Simulation summary

Calculations on rhombohedral Cu1 Ga1 O6 Sc2 Zn1 [R3m] with HSE yield a computed smallest direct gap of 3.82 eV. With the study of a defect (r2SCAN, against HSE06's band edges), we obtain for a H interstitial defect in monoclinic Al1 Ga1 Sc2 Te6 [P21/m] a defect formation energy at mid-gap under the most favorable growth conditions of 1.57 eV.